When an O atom (bonded to 3 In and 1 Ga; 3.57 Å from the defect) at an O vacancy (charge +2; the missing O was bonded to 1 In, 1 Ga and 1 Zn; nearest metals Ga at 2.1 Å, Zn at 2.1 Å, In at 2.2 Å, Ga at 3.1 Å and Ga at 3.3 Å) in amorphous oxide with a metal composition of In:Ga:Zn = 3:2:1 is calculated with DFT-r2SCAN (remark: not checked against measurements; a learned potential made the glass; without the cell's charged background, about 0.2 eV higher per unit of positive charge; with the core hole its sign may differ), the O 1s binding energy shift in the initial-state approximation, relative to the O mean in the pristine film is 0.37 eV and the initial-state ΔBE(O 1s) vs. the same atom without the defect is 0.12 eV.
We ran DFT-r2SCAN on an O atom (bonded to 2 Ga and 1 Zn; 2.94 Å from the defect) at an O vacancy holding one H (charge -1; as H on metal; the missing O was bonded to 1 Ga and 3 Zn; nearest metals Zn at 1.7 Å, Zn at 1.9 Å, Ga at 2.2 Å, Zn at 2.6 Å and Ga at 3.2 Å) in a-GaZnO (Ga:Zn = 1:1) (remark: not checked against measurements; a learned potential made the glass; metals trap two of the electrons; without the cell's charged background, about 0.2 eV higher per unit of positive charge; with the core hole its sign may differ) and found that its O 1s binding energy shift in the initial-state approximation, relative to the O mean in the pristine film is -0.47 eV and its initial-state ΔBE(O 1s) vs. the same atom without the defect is -0.15 eV.
We ran DFT-r2SCAN on an O atom (bonded to 2 In and 2 Zn; to 2 In and 1 Zn without the defect; 3.48 Å from the defect) at interstitial H (charge -1; as a hydroxyl; nearest metals Zn at 2.5 Å, In at 2.5 Å, Zn at 2.5 Å, In at 2.9 Å and Zn at 3.1 Å) in a-InZnO (In:Zn = 2:1) (remark: not checked against measurements; a learned potential made the glass; it may ionize in a larger cell; metals trap two of the electrons, and in HSE06 such forms are almost never as stable as charge +1; without the cell's charged background, about 0.2 eV higher per unit of positive charge; with the core hole its sign may differ) and found that its O 1s binding energy shift in the initial-state approximation, relative to the O mean in the pristine film is -0.41 eV and its initial-state ΔBE(O 1s) vs. the same atom without the defect is 0.30 eV.
When an O atom (bonded to 1 In and 2 Ga; 3.27 Å from the defect) at an O vacancy with one H 3.2 Å away (charge -1; as H on metal; the missing O was bonded to 3 Ga; the metals nearest to the vacant site are Ga at 1.6 Å, In at 1.8 Å, Ga at 2.1 Å, Ga at 3.1 Å and Ga at 3.4 Å) in a-InGaO (In:Ga = 1:5) is calculated with DFT-r2SCAN (remark: not checked against measurements; a learned potential made the glass; metals trap two of the electrons, and in HSE06 such forms are almost never as stable as charge +1; without the cell's charged background, about 0.2 eV higher per unit of positive charge; with the core hole its sign may differ), the O 1s binding energy shift in the initial-state approximation, relative to the O mean in the pristine film is -0.22 eV and the initial-state ΔBE(O 1s) vs. the same atom without the defect is -0.39 eV.
We ran DFT-r2SCAN on an O atom (bonded to 2 In and 2 Zn; 3.56 Å from the defect) at an O vacancy (charge 0; the missing O was bonded to 1 In and 3 Zn; nearest metals Zn at 1.5 Å, Zn at 1.7 Å, Zn at 1.8 Å, In at 2.8 Å and In at 2.9 Å) in amorphous In-Zn oxide (In:Zn = 1:2) (remark: not checked against measurements; a learned potential made the glass; with the core hole its sign may differ) and found that its O 1s binding energy shift in the initial-state approximation, relative to the O mean in the pristine film is 0.02 eV and its initial-state ΔBE(O 1s) vs. the same atom without the defect is -0.16 eV.
When an O atom (bonded to 4 In; 3.64 Å from the defect) at an O vacancy holding one H (charge +1; as H on metal; the missing O was bonded to 4 In; nearest metals In at 2.1 Å, In at 2.3 Å, In at 2.3 Å, In at 2.5 Å and In at 3.1 Å) in amorphous In-Ga-Zn oxide (In:Ga:Zn = 3:1:1) is calculated with DFT-r2SCAN (remark: not checked against measurements; a learned potential made the glass; without the cell's charged background, about 0.2 eV higher per unit of positive charge; with the core hole its sign may differ), the O 1s binding energy shift in the initial-state approximation, relative to the O mean in the pristine film is 0.15 eV and the initial-state ΔBE(O 1s) vs. the same atom without the defect is -0.13 eV.
We ran DFT-r2SCAN on an O atom (bonded to 3 Ga; 3.60 Å from the defect) at interstitial H (charge +1; as a hydroxyl; nearest metals Ga at 2.4 Å, Ga at 2.4 Å, Ga at 2.6 Å, Ga at 2.9 Å and Ga at 2.9 Å) in amorphous Ga-Zn oxide (Ga:Zn = 2:1) (remark: not checked against measurements; a learned potential made the glass; includes a lasting rearrangement of the glass; without the cell's charged background, about 0.2 eV higher per unit of positive charge; with the core hole its sign may differ) and found that its O 1s binding energy shift in the initial-state approximation, relative to the O mean in the pristine film is 0.15 eV and its initial-state ΔBE(O 1s) vs. the same atom without the defect is 0.08 eV.
We ran DFT-r2SCAN on an O atom (bonded to 1 In and 2 Ga; 3.64 Å from the defect) at interstitial H (charge +1; as a hydroxyl; nearest metals Ga at 2.4 Å, In at 2.6 Å, Ga at 3.1 Å, Ga at 3.2 Å and In at 3.2 Å) in a-InGaO (In:Ga = 1:2) (remark: not checked against measurements; a learned potential made the glass; includes a lasting rearrangement of the glass; without the cell's charged background, about 0.2 eV higher per unit of positive charge; with the core hole its sign may differ) and found that its O 1s binding energy shift in the initial-state approximation, relative to the O mean in the pristine film is 0.16 eV and its initial-state ΔBE(O 1s) vs. the same atom without the defect is -0.06 eV.
When an O atom (bonded to 1 In and 2 Ga; 3.38 Å from the defect) at an O vacancy (charge 0; the missing O was bonded to 3 In and 1 Ga; nearest metals Ga at 1.6 Å, In at 1.8 Å, In at 2.6 Å, In at 2.7 Å and Ga at 3.2 Å) in amorphous oxide with a metal composition of In:Ga:Zn = 1:4:1 is calculated with DFT-r2SCAN (remark: not checked against measurements; a learned potential made the glass; with the core hole its sign may differ), the O 1s binding energy shift in the initial-state approximation, relative to the O mean in the pristine film is 0.16 eV and the initial-state ΔBE(O 1s) vs. the same atom without the defect is -0.06 eV.
When an O atom (bonded to 1 In and 3 Zn; 3.77 Å from the defect) at interstitial H (charge -1; as a hydroxyl; nearest metals Zn at 2.3 Å, Zn at 2.3 Å, Zn at 2.5 Å, Zn at 2.5 Å and In at 2.6 Å) in a-InZnO (In:Zn = 1:5) is calculated with DFT-r2SCAN (remark: not checked against measurements; a learned potential made the glass; it may ionize in a larger cell; metals trap two of the electrons, and in HSE06 such forms are almost never as stable as charge +1; without the cell's charged background, about 0.2 eV higher per unit of positive charge; with the core hole its sign may differ), the O 1s binding energy shift in the initial-state approximation, relative to the O mean in the pristine film is 0.44 eV and the initial-state ΔBE(O 1s) vs. the same atom without the defect is 0.18 eV.